Simulation summary

[binary-encounter-Bethe (BEB) theory on Hartree-Fock orbitals with an ωB97M-V threshold] gaseous S(OEt)2, name: diethoxosulfur (remark: not checked against measurements): Maxwell-averaged electron ionisation rate coefficient ⟨σv⟩ at T_e = 2 eV = 4.1e-16 m³/s, Maxwell-averaged electron ionisation rate coefficient ⟨σv⟩ at T_e = 3 eV = 2.9e-15 m³/s, Maxwell-averaged electron ionisation rate coefficient ⟨σv⟩ at T_e = 5 eV = 1.9e-14 m³/s, Maxwell-averaged electron ionisation rate coefficient ⟨σv⟩ at T_e = 10 eV = 1e-13 m³/s
[r2SCAN+rVV10] layered hexagonal (held flat) GaN with Zn on 8.33% of the cation sites and Si on 8.33% of the cation sites, clamped to the wurtzite phase's (0001) plane at +2% biaxial strain, one quasi-random Ga40Zn4Si4N48 cell: Ga effective coordination number = 3.3, mean bond length of gallium atoms = 1.893 Å, Zn effective coordination number = 3.1, mean bond length of zinc atoms = 1.929 Å, Si effective coordination number = 3.6, mean bond length of silicon atoms = 1.773 Å
[rev-vdW-DF2] bare tetragonal SrTiO3(001), SrO-ended, ordered monolayer of the amine C10H6F17N (R-NH2 → RNH2*, R = 1H,1H,2H,2H-perfluorodecyl), molecular coverage 3.3 nm⁻², 1 per periodic cell (remark: this kind of calculation missed its lab check; such tilts were far too large): tilt angle of the tails relative to the surface normal = 39 °
[r2SCAN with semicore states] amorphous Ga-Zn oxide (Ga:Zn = 1:2), O atom (bonded to 4 Zn at 1.89 to 2.12 Å), defect-free, quenched sample 4 (remark: such values missed their lab check; a learned potential made the glass; the sign means little, as η is near 1): ¹⁷O quadrupolar coupling constant C_Q = 2.16 MHz